Calculated properties

| Formula | Space group | Method | Hole mass in the lightest direction within the layers in HSE06 [mₑ] | Ratio of the heaviest to the lightest hole mass within the layers in HSE06 |
|---|---|---|---|---|
| monoclinic BiGeC2NH8S4 | #4 | HSE06 | 1.31 | 1.3 |